Relaxed structures from a DFT study of interstitial H near the interface of amorphous HfO2 on amorphous Al2O3

They can include metastable forms and reference structures, such as a clean host or a free molecule. Learned potentials proposed many of the starting structures, and made any amorphous part.

A periodic cell (Al52HHf40O158, charge -1), relaxed in r2SCAN:
251
Lattice="11 0 0 0 11 0 0 0 23.3476" pbc="T T T"
Al 7.793 5.745 0.003
Al 3.319 7.169 0.008
O 0.767 4.524 0.141
Hf 0.053 6.559 0.264
Hf 1.207 9.504 0.322
Hf 4.712 2.31 0.449
O 2.429 0.174 0.507
O 9.681 3.084 0.5
O 3.768 5.458 0.511
O 7.131 7.269 0.631
Hf 8.179 1.844 0.818
Hf 4.525 10.004 0.964
O 1.762 7.608 1.138
Hf 8.062 8.963 1.109
O 10.041 8.221 1.16
O 4.434 7.84 1.308
O 8.613 10.987 1.466
O 7.479 4.968 1.589
O 0.995 1.946 1.655
O 6.312 9.849 1.813
Hf 5.346 5.826 1.859
O 4.405 1.151 1.996
O 5.064 3.761 1.956
O 10.177 5.631 2.006
Hf 0.065 3.766 2.148
O 0.884 9.849 2.328
O 7.038 1.764 2.581
O 3.431 9.944 2.627
Hf 2.336 0.726 2.74
O 1.641 4.428 3.006
Hf 2.874 8.014 3.05
Hf 10.636 8.361 3.161
O 8.416 9.043 3.185
Hf 8.415 5.253 3.337
O 3.874 6.295 3.29
Hf 7.344 10.914 3.417
O 9.53 3.469 3.522
O 6.583 6.456 3.48
Hf 5.281 2.632 3.674
O 1.154 7.19 3.66
O 3.463 1.823 4.11
O 9.39 6.953 4.176
O 7.064 3.951 4.335
O 1.21 0.864 4.383
O 8.962 0.565 4.474
O 4.472 4.246 4.575
Hf 2.561 5.185 4.592
Hf 7.415 7.914 4.739
O 6.328 9.728 4.745
O 3.168 8.554 4.928
O 10.74 9.172 4.977
O 6.471 1.486 5.071
Hf 8.364 2.503 5.05
Hf 10.764 0.127 5.481
O 1.853 3.523 5.521
Hf 5.644 5.528 5.674
O 7.689 6.033 5.771
O 5.719 7.565 5.867
O 1.231 6.055 6.008
Hf 4.589 9.259 6.039
O 4.152 0.224 6.085
Hf 2.658 1.669 6.08
O 9.973 5.054 6.116
Hf 10.44 7.18 6.092
O 10.257 2.095 6.197
O 8.554 8.585 6.221
O 3.724 5.94 6.374
O 1.393 0.043 6.805
O 4.299 2.724 6.848
O 8.036 3.141 6.909
Hf 0.569 4.083 6.974
Hf 5.546 1.271 7.265
O 0.815 8.225 7.303
O 9.85 10.642 7.404
O 6.204 4.954 7.519
Hf 8.373 5.074 7.492
O 7.642 0.815 7.583
Hf 2.435 6.928 7.625
Hf 7.867 9.826 7.57
O 5.829 10.049 7.711
O 1.616 2.438 7.822
O 3.613 8.669 7.836
O 9.533 6.886 7.864
Hf 9.362 1.771 8.098
Hf 0.629 9.977 8.347
O 10.023 3.765 8.413
O 1.394 5.289 8.355
O 3.893 0.77 8.685
O 5.926 2.445 9.009
Hf 5.027 4.321 9.044
O 3.791 6.053 9.225
O 8.316 9.179 9.339
O 10.96 0.842 9.354
Hf 4.272 9.855 9.407
Hf 2.28 1.756 9.6
O 8.383 5.429 9.557
O 3.187 3.618 9.707
O 2.112 10.33 9.736
H 5.954 5.832 9.815
O 1.773 7.323 9.863
Hf 9.438 7.325 9.854
O 10.826 8.849 9.917
O 8.788 2.176 10.008
O 5.826 8.443 10.056
Hf 2.01 5.342 10.284
O 0.751 3.745 10.533
Hf 9.57 4.002 10.518
O 5.854 10.891 10.452
Hf 4.74 6.984 10.843
Hf 5.665 1.825 10.91
O 10.555 6.033 11.005
O 5.522 3.924 11.059
O 3.591 8.776 11.09
Hf 7.279 9.582 11.079
O 3.765 1.519 11.237
Hf 10.251 0.778 11.28
Hf 1.5 8.828 11.25
O 8.405 7.838 11.506
O 1.336 1.437 11.556
O 8.301 0.234 11.778
O 3.211 6.005 11.935
O 10.182 2.624 12.122
O 8.288 4.409 12.104
O 0.035 10.106 12.145
Al 0.888 3.14 12.207
Al 6.562 4.713 12.189
O 6.209 6.455 12.176
Al 2.793 1.201 12.71
O 6.57 2.054 12.729
Al 10.768 6.259 12.768
O 1.126 7.439 12.834
Al 7.558 7.324 13.019
O 6.893 9.078 13.03
O 0.67 4.752 13.072
Al 8.197 1.304 13.347
O 2.189 10.496 13.257
O 2.262 2.888 13.357
O 4.343 0.627 13.604
O 9.117 6.324 13.595
Al 2.752 6.639 13.572
O 9.859 0.682 13.752
Al 0.4 10.653 13.892
O 6.642 4.525 13.959
Al 8.434 4.509 14.028
O 3.593 8.199 13.982
Al 5.7 1.53 14.203
O 8.695 2.778 14.341
Al 3.641 10.029 14.258
O 4.412 5.828 14.46
O 7.082 0.456 14.569
Al 1.563 4.094 14.653
Al 6.88 9.694 14.693
O 6.798 7.289 14.777
O 0.913 1.196 14.915
Al 10.279 2.091 14.943
O 1.99 5.849 15.043
Al 4.932 7.497 14.996
Al 5.391 4.57 15.168
O 10.887 9.62 15.237
O 10.88 3.81 15.342
O 5.22 9.486 15.314
O 5.25 2.741 15.442
O 8.281 9.162 15.638
O 8.478 5.184 15.825
O 3.174 10.867 15.773
Al 8.25 7.292 15.912
Al 2.252 1.369 16.031
O 2.455 3.219 15.977
O 10.019 7.062 16.234
O 9.733 1.208 16.378
Al 10.301 5.176 16.445
Al 9.375 10.411 16.361
Al 0.093 8.436 16.521
O 4.314 7.3 16.658
Al 2.354 6.265 16.787
O 5.883 4.88 16.896
Al 4.38 10.3 17.014
Al 5.561 2.355 17.21
O 1.665 7.914 17.155
Al 7.667 4.662 17.344
O 0.797 5.492 17.338
O 7.297 2.843 17.386
O 5.396 0.674 17.465
O 7.38 7.16 17.489
Al 8.574 1.653 17.587
O 8.054 10.981 17.606
O 2.548 1.565 17.74
O 10.378 9.673 17.652
Al 2.577 3.402 17.773
Al 5.626 7.594 17.794
O 3.241 5.167 17.9
O 9.653 4.391 17.961
O 5.524 9.3 18.02
O 2.969 10.079 18.183
O 4.454 3.152 18.427
Al 4.945 4.966 18.472
Al 2.141 8.662 18.687
Al 6.834 10.308 18.656
O 1.21 3.535 18.945
Al 0.214 5.037 19.016
O 7.658 5.138 19.075
Al 2.716 0.515 19.242
O 9.184 2.065 19.158
O 5.345 6.578 19.171
Al 10.717 10.373 19.249
Al 8.023 7.014 19.27
O 0.883 0.64 19.529
O 9.738 6.944 19.516
O 7.638 8.909 19.485
Al 8.862 3.861 19.601
O 0.723 9.001 19.699
O 1.143 6.274 19.941
O 3.101 7.924 19.928
O 6.729 0.455 20.094
Al 1.022 2.303 20.197
O 2.774 1.991 20.295
O 5.382 4.447 20.277
Al 4.001 3.214 20.395
O 9.479 10.787 20.407
Al 8.294 1.291 20.541
O 10.312 4.259 20.549
Al 0.03 7.568 20.469
O 3.816 10.655 20.516
Al 2.717 6.32 20.768
O 7.873 3.063 20.868
Al 5.753 6.109 20.986
O 7.28 7.018 20.989
O 3.002 4.541 21.107
Al 4.008 8.901 21.134
Al 7.268 8.758 21.199
Al 5.31 0.33 21.257
O 5.101 2.256 21.412
O 5.681 9.398 21.551
Al 6.415 3.506 21.65
O 4.347 6.978 21.71
O 0.495 2.422 21.9
O 0.083 8.102 22.179
Al 9.547 10.638 22.157
O 8.482 1.023 22.313
Al 10.393 3.887 22.354
O 6.426 5.121 22.404
O 1.954 6.358 22.405
O 8.395 9.32 22.445
O 9.452 5.555 22.719
O 3.128 8.979 22.755
Al 2.517 4.578 22.889
O 0.09 10.968 22.886
O 5.189 0.416 23.032
O 2.845 2.815 23.216
Al 1.365 1.564 23.271
O 6.64 2.745 23.298

A periodic cell (Al52HHf40O158, net moment 1 μB), relaxed in r2SCAN:
251
Lattice="11 0 0 0 11 0 0 0 23.3476" pbc="T T T"
Al 3.332 7.163 0.027
O 0.776 4.517 0.151
Hf 0.068 6.556 0.253
Hf 1.219 9.508 0.344
Hf 4.716 2.292 0.449
O 2.441 0.173 0.532
O 9.691 3.076 0.512
O 3.778 5.454 0.537
O 7.137 7.261 0.628
Hf 8.189 1.84 0.815
Hf 4.539 9.992 0.984
Hf 8.084 8.945 1.105
O 1.762 7.612 1.176
O 10.065 8.224 1.157
O 4.446 7.825 1.337
O 8.618 10.979 1.475
O 7.498 4.97 1.588
O 1.01 1.937 1.684
O 6.333 9.827 1.823
Hf 5.383 5.819 1.857
O 4.421 1.144 2.014
O 5.083 3.754 1.964
O 10.209 5.639 2.017
Hf 0.09 3.767 2.152
O 0.888 9.872 2.348
O 7.07 1.756 2.611
O 3.443 9.928 2.652
Hf 2.36 0.719 2.766
O 1.665 4.404 3.045
Hf 2.918 7.984 3.076
Hf 10.685 8.338 3.149
O 8.465 9.035 3.183
Hf 8.452 5.258 3.333
O 3.929 6.268 3.333
Hf 7.407 10.896 3.394
O 9.562 3.47 3.526
O 6.625 6.459 3.493
Hf 5.306 2.619 3.663
O 1.198 7.178 3.708
O 3.5 1.814 4.146
O 9.437 6.952 4.18
O 7.106 3.962 4.347
O 8.998 0.57 4.48
O 1.279 0.845 4.459
O 4.521 4.207 4.619
Hf 2.617 5.137 4.611
Hf 7.488 7.926 4.755
O 6.384 9.745 4.753
O 3.226 8.533 4.956
O 10.798 9.155 4.971
O 6.483 1.538 5.137
Hf 8.417 2.514 5.062
Hf 10.779 0.093 5.497
O 1.913 3.493 5.574
Hf 5.723 5.54 5.636
O 7.752 6.043 5.763
O 5.762 7.57 5.85
O 1.319 6.021 6.044
Hf 4.657 9.264 6.023
O 4.207 0.248 6.078
Hf 2.65 1.613 6.114
O 10.036 5.038 6.097
Hf 10.536 7.158 6.073
O 10.298 2.081 6.202
O 8.635 8.584 6.23
O 3.809 5.873 6.441
O 1.438 0.007 6.847
O 8.082 3.142 6.931
O 4.365 2.79 7.011
Hf 0.615 4.099 7.003
Hf 5.695 1.215 7.163
O 0.938 8.198 7.301
O 9.922 10.592 7.408
O 7.733 0.752 7.504
O 6.26 4.973 7.512
Hf 8.414 5.104 7.489
Hf 2.551 6.928 7.64
Hf 7.931 9.73 7.657
O 5.863 10.112 7.728
O 1.611 2.422 7.834
O 3.704 8.665 7.838
O 9.683 6.86 7.863
Hf 9.405 1.759 8.088
O 10.061 3.783 8.421
O 1.496 5.317 8.398
Hf 0.638 9.911 8.36
Hf 4.898 3.986 8.641
O 3.835 0.774 8.654
O 6.002 2.294 8.95
H 6.457 7.964 9.17
O 4.134 5.873 9.299
O 0.019 0.823 9.37
Hf 4.262 9.942 9.368
O 8.35 5.437 9.537
O 8.546 9.496 9.52
Hf 2.191 1.644 9.608
O 3.172 3.499 9.682
Hf 9.368 7.346 9.831
O 2.125 10.314 9.759
O 5.868 8.355 9.903
O 0.016 8.64 9.922
O 8.858 2.148 10
O 2.257 7.282 9.965
Hf 2.162 5.193 10.274
Hf 9.561 4.053 10.514
O 5.825 10.866 10.478
O 0.76 3.779 10.562
O 5.609 3.947 10.798
Hf 5.612 1.853 10.903
Hf 4.462 7.075 10.894
O 10.465 6.042 10.999
Hf 7.335 9.697 11.146
O 3.717 1.488 11.242
O 3.718 8.932 11.191
Hf 10.193 0.846 11.281
Hf 1.52 8.884 11.339
O 8.312 7.866 11.475
O 1.273 1.444 11.595
O 8.228 0.344 11.835
O 3.204 5.906 12.022
O 6.106 6.479 12.026
O 10.148 2.687 12.125
O 8.23 4.418 12.056
Al 6.498 4.731 12.065
O 10.962 10.105 12.101
Al 0.85 3.175 12.236
Al 2.737 1.212 12.726
O 6.458 2.091 12.732
Al 10.725 6.271 12.748
O 1.115 7.434 12.814
Al 7.455 7.322 12.973
O 6.851 9.103 13.034
O 0.618 4.773 13.106
O 2.128 10.443 13.194
Al 8.127 1.363 13.38
O 2.238 2.918 13.354
O 9.049 6.343 13.555
Al 2.725 6.599 13.635
O 4.24 0.645 13.656
O 9.818 0.723 13.719
O 6.57 4.591 13.863
Al 0.332 10.661 13.87
Al 8.361 4.549 13.976
O 3.539 8.188 13.981
Al 5.613 1.547 14.218
O 8.642 2.823 14.331
Al 3.57 10.012 14.258
O 4.355 5.86 14.493
O 7.015 0.486 14.563
Al 1.524 4.084 14.68
O 6.739 7.285 14.746
Al 6.832 9.72 14.698
O 0.883 1.194 14.878
Al 10.237 2.109 14.933
Al 4.888 7.526 15.02
Al 5.377 4.611 15.141
O 1.935 5.837 15.079
O 10.832 9.623 15.214
O 5.169 9.493 15.299
O 5.215 2.806 15.408
O 10.848 3.797 15.363
O 8.228 9.166 15.629
O 8.425 5.2 15.796
O 3.06 10.792 15.779
Al 8.209 7.283 15.881
Al 2.2 1.337 16.041
O 2.413 3.193 15.988
O 9.986 7.066 16.205
O 9.673 1.203 16.345
Al 10.253 5.176 16.439
Al 9.332 10.405 16.356
Al 0.061 8.44 16.507
O 4.304 7.346 16.688
Al 2.281 6.253 16.817
O 5.856 4.892 16.886
Al 4.345 10.294 17
Al 5.514 2.393 17.171
O 1.631 7.917 17.156
O 5.3 0.72 17.32
Al 7.642 4.658 17.334
O 7.256 2.844 17.37
O 0.731 5.5 17.362
O 7.368 7.164 17.485
Al 8.526 1.65 17.573
O 10.353 9.681 17.639
O 8.02 10.972 17.608
O 2.496 1.545 17.75
Al 2.545 3.384 17.782
Al 5.622 7.618 17.812
O 9.591 4.371 17.936
O 3.202 5.171 17.901
O 5.537 9.336 18.027
O 2.97 10.067 18.207
O 4.418 3.162 18.423
Al 4.913 4.98 18.461
Al 2.128 8.653 18.691
Al 6.883 10.25 18.702
O 1.177 3.539 18.953
Al 0.168 5.045 19.037
O 9.149 2.049 19.143
O 7.627 5.127 19.075
O 5.331 6.585 19.18
Al 10.704 10.371 19.24
Al 2.701 0.505 19.255
Al 8.023 6.974 19.27
O 9.745 6.876 19.506
O 7.669 8.864 19.511
O 0.87 0.628 19.557
Al 8.829 3.839 19.591
O 0.693 8.985 19.681
O 3.077 7.921 19.95
O 1.135 6.253 19.969
O 6.72 0.434 20.092
Al 1.012 2.301 20.203
O 2.766 1.992 20.292
O 5.37 4.44 20.276
Al 3.992 3.212 20.395
O 9.464 10.777 20.401
Al 8.282 1.28 20.54
O 10.278 4.232 20.549
Al 0.019 7.554 20.464
O 3.801 10.648 20.542
Al 2.708 6.314 20.787
O 7.851 3.044 20.867
Al 5.743 6.096 20.988
O 7.286 6.984 21.005
O 3 4.536 21.128
Al 4.002 8.893 21.147
Al 7.272 8.723 21.223
Al 5.304 0.315 21.262
O 5.087 2.247 21.424
O 5.686 9.381 21.544
Al 6.401 3.496 21.653
O 4.346 6.973 21.723
O 0.5 2.419 21.915
O 0.083 8.091 22.173
Al 9.559 10.63 22.15
O 8.492 1.015 22.316
Al 10.395 3.877 22.356
O 6.41 5.106 22.418
O 1.962 6.358 22.434
O 8.406 9.311 22.451
O 9.462 5.546 22.726
O 3.143 8.972 22.786
Al 2.529 4.572 22.907
O 0.099 10.96 22.893
O 5.197 0.399 23.043
O 2.849 2.808 23.238
Al 1.371 1.561 23.289
O 6.642 2.733 23.306
Al 7.796 5.736 23.335

A periodic cell (Al52HHf40O158, charge +1), relaxed in r2SCAN:
251
Lattice="11 0 0 0 11 0 0 0 23.3476" pbc="T T T"
Al 3.327 7.16 0.023
O 0.772 4.514 0.156
Hf 0.067 6.553 0.245
Hf 1.214 9.502 0.345
Hf 4.714 2.295 0.445
O 2.44 0.168 0.545
O 9.69 3.077 0.517
O 3.773 5.454 0.541
O 7.13 7.258 0.631
Hf 8.191 1.839 0.812
Hf 4.537 9.988 0.975
Hf 8.086 8.936 1.097
O 1.759 7.605 1.178
O 10.073 8.228 1.159
O 4.44 7.828 1.333
O 8.613 10.978 1.491
O 7.497 4.979 1.588
O 1.008 1.935 1.688
Hf 5.379 5.822 1.848
O 6.334 9.821 1.812
O 4.427 1.157 2.022
O 5.085 3.761 1.964
O 10.21 5.646 2.026
Hf 0.092 3.768 2.15
O 0.906 9.852 2.365
O 7.091 1.767 2.639
O 3.462 9.936 2.661
Hf 2.369 0.722 2.76
O 1.667 4.401 3.049
Hf 2.913 7.996 3.063
Hf 10.688 8.32 3.149
O 8.465 9.024 3.179
Hf 8.453 5.258 3.323
O 3.925 6.282 3.326
Hf 7.41 10.888 3.365
O 9.56 3.475 3.533
O 6.614 6.459 3.508
Hf 5.301 2.636 3.663
O 1.204 7.165 3.716
O 3.494 1.829 4.15
O 9.434 6.954 4.197
O 7.104 3.973 4.35
O 8.974 0.551 4.511
O 1.274 0.859 4.454
O 4.519 4.229 4.623
Hf 2.613 5.167 4.595
Hf 7.477 7.922 4.74
O 6.375 9.748 4.737
O 3.228 8.523 4.957
O 10.795 9.151 4.983
Hf 8.401 2.512 5.05
O 6.456 1.571 5.169
Hf 10.784 0.101 5.484
O 1.915 3.523 5.577
Hf 5.726 5.547 5.654
O 7.752 6.05 5.783
O 5.777 7.586 5.902
Hf 4.655 9.286 5.999
O 4.185 0.266 6.094
Hf 2.632 1.636 6.1
O 10.06 5.084 6.128
O 1.337 6.054 6.059
Hf 10.537 7.182 6.088
O 10.301 2.089 6.19
O 8.605 8.602 6.225
O 3.821 5.877 6.469
O 1.428 0.023 6.844
O 8.105 3.18 6.914
O 4.356 2.826 7.024
Hf 0.639 4.136 7.01
Hf 5.668 1.255 7.162
O 0.929 8.207 7.335
O 9.916 10.626 7.43
O 7.744 0.836 7.499
Hf 8.431 5.109 7.493
O 6.27 5.023 7.56
Hf 2.569 6.943 7.645
Hf 7.944 9.854 7.555
O 5.889 10.117 7.699
O 1.6 2.441 7.838
O 3.7 8.694 7.831
O 9.614 6.919 7.87
Hf 9.44 1.809 8.08
O 10.067 3.814 8.428
O 1.473 5.367 8.422
Hf 0.66 9.935 8.367
O 3.844 0.799 8.665
Hf 4.889 4.02 8.662
O 6.005 2.321 8.944
H 6.197 7.835 9.117
O 4.104 5.912 9.32
O 8.338 9.189 9.346
O 0.021 0.831 9.379
Hf 4.241 9.96 9.367
Hf 2.194 1.687 9.621
O 8.372 5.493 9.55
O 3.16 3.537 9.694
O 2.133 10.33 9.765
Hf 9.466 7.322 9.866
O 5.798 8.312 9.853
O 10.999 8.696 9.944
O 8.872 2.166 10.005
O 2.244 7.321 10.032
Hf 2.116 5.219 10.303
Hf 9.566 4.044 10.528
O 5.844 10.842 10.453
O 0.768 3.738 10.552
O 5.604 3.944 10.8
Hf 5.622 1.845 10.885
Hf 4.41 7.086 10.948
O 10.568 6.026 11.001
Hf 7.338 9.653 11.115
O 3.73 1.494 11.238
O 3.742 8.972 11.213
Hf 10.227 0.864 11.3
Hf 1.539 8.918 11.386
O 8.375 7.86 11.485
O 1.292 1.442 11.605
O 8.268 0.275 11.77
O 8.232 4.421 12.041
O 3.189 5.881 12.045
O 6.117 6.491 12.006
O 10.163 2.704 12.137
Al 6.498 4.74 12.055
O 10.974 10.116 12.111
Al 0.874 3.173 12.247
Al 2.759 1.209 12.733
O 6.486 2.051 12.703
Al 10.755 6.267 12.774
O 1.123 7.449 12.84
Al 7.478 7.306 12.966
O 6.841 9.087 12.99
O 0.66 4.772 13.101
O 2.141 10.43 13.186
Al 8.133 1.336 13.358
O 2.256 2.905 13.364
O 9.071 6.318 13.543
O 4.255 0.632 13.648
O 9.825 0.726 13.689
Al 2.729 6.585 13.66
O 6.572 4.588 13.846
Al 0.339 10.66 13.883
Al 8.362 4.536 13.977
O 3.553 8.175 13.962
Al 5.632 1.53 14.209
O 8.633 2.806 14.314
Al 3.586 10 14.255
O 7.03 0.455 14.532
O 4.363 5.855 14.49
Al 1.536 4.072 14.692
O 6.755 7.291 14.727
Al 6.836 9.691 14.674
O 0.88 1.187 14.877
Al 10.23 2.106 14.927
Al 4.897 7.52 15.019
Al 5.383 4.602 15.133
O 1.939 5.824 15.094
O 10.83 9.617 15.213
O 10.844 3.795 15.345
O 5.175 9.48 15.28
O 5.229 2.799 15.384
O 8.232 9.157 15.616
O 8.42 5.193 15.788
O 3.057 10.777 15.77
Al 8.211 7.279 15.888
Al 2.2 1.323 16.046
O 2.416 3.18 15.995
O 9.987 7.058 16.198
O 9.659 1.193 16.33
Al 10.25 5.168 16.437
Al 9.324 10.395 16.36
Al 0.061 8.434 16.507
O 4.316 7.345 16.684
Al 2.271 6.242 16.832
O 5.855 4.879 16.88
Al 4.343 10.291 16.999
Al 5.512 2.395 17.158
O 1.631 7.909 17.157
O 5.293 0.723 17.281
Al 7.644 4.645 17.332
O 7.255 2.835 17.361
O 0.723 5.49 17.365
O 7.367 7.161 17.484
Al 8.521 1.641 17.57
O 10.351 9.675 17.637
O 8.019 10.961 17.609
O 2.492 1.534 17.753
Al 2.547 3.373 17.791
Al 5.624 7.62 17.817
O 9.581 4.359 17.928
O 3.201 5.166 17.909
O 5.54 9.34 18.026
O 2.97 10.062 18.207
O 4.419 3.155 18.419
Al 4.916 4.975 18.46
Al 2.128 8.649 18.691
Al 6.891 10.236 18.71
O 1.174 3.532 18.955
Al 0.164 5.039 19.042
O 9.143 2.041 19.141
O 7.622 5.117 19.073
O 5.336 6.581 19.181
Al 10.704 10.366 19.239
Al 2.699 0.498 19.259
Al 8.02 6.96 19.274
O 9.743 6.863 19.505
O 7.664 8.847 19.518
O 0.868 0.621 19.563
Al 8.825 3.83 19.589
O 0.691 8.979 19.68
O 3.077 7.915 19.948
O 1.132 6.248 19.97
O 6.718 0.426 20.094
Al 1.012 2.295 20.206
O 2.766 1.987 20.293
O 5.37 4.435 20.276
Al 3.992 3.208 20.396
O 9.461 10.77 20.398
Al 8.28 1.274 20.541
O 10.273 4.227 20.548
Al 0.016 7.548 20.46
O 3.801 10.642 20.544
Al 2.705 6.308 20.784
O 7.853 3.038 20.873
Al 5.737 6.091 20.99
O 7.287 6.971 21.018
O 3.001 4.532 21.131
Al 3.999 8.888 21.146
Al 7.267 8.711 21.23
Al 5.302 0.311 21.264
O 5.086 2.244 21.43
O 5.683 9.375 21.557
Al 6.4 3.493 21.653
O 4.342 6.971 21.726
O 0.497 2.416 21.918
Al 9.564 10.623 22.144
O 0.081 8.089 22.172
O 8.496 1.007 22.32
Al 10.392 3.872 22.354
O 6.397 5.1 22.426
O 1.957 6.353 22.434
O 8.409 9.305 22.451
O 9.46 5.543 22.729
O 3.133 8.97 22.786
Al 2.526 4.568 22.907
O 0.098 10.957 22.901
O 5.193 0.401 23.046
O 2.845 2.805 23.242
Al 1.368 1.558 23.291
O 6.644 2.73 23.312
Al 7.79 5.737 23.325
